| compound | symmetry | case | theory | remark | principal ¹⁴N hyperfine value (smallest in size) [MHz] | principal ¹⁴N hyperfine value (middle in size) [MHz] | principal ¹⁴N hyperfine value (largest in size) [MHz] | core-polarization part of the isotropic ¹⁴N hyperfine coupling [MHz] |
|---|---|---|---|---|---|---|---|---|
| wurtzite AlN | P6₃mc | defect pair of a Zr-on-Al substitution and a B-on-Al substitution, charge -1, spin 1, about Cs symmetry, nucleus: N with 3 Al at 1.83 to 1.85 Å and 1 Zr at 2.40 Å, 2.4 Å from the atom with the most spin | hybrid DFT (HSE06) | sensitive to the k-mesh | 1.36 | 3.56 | 4.19 | -0.63 |